Calculated properties

Formula  Case  Method  Remark  Mean length of the bonds involved in the stretch [Å]
β-Si3N4(0001) with NH2 and NH coverages of 6.0 and 6.0 nm⁻²  band of the N-H stretch of weakly hydrogen-bonded NH bonded to two Si (one mode per cell) at the reacting site after the step N-HfCl3* + N2H4 → N-HfCl2(NHNH2)* + HCl (earlier: HfCl4 binds at N-H and loses Cl as HCl), supercell cross-section 1.5 nm²  PBEsol  the product may have lower forms  1.031
OH-terminated α-cristobalite SiO2(101) with 4.9 single Si-OH groups per nm²  band of the O-H stretch of weakly hydrogen-bonded OH bonded to Si (the lower in wavenumber of 2 such; one mode per cell) at the reacting site before the step O-HfBr3* + NH3 → O-HfBr2(NH2)* + HBr (earlier: HfBr4 binds at O-H and loses Br as HBr), supercell cross-section 1.6 nm²  HSE06-D3(BJ)  -  0.966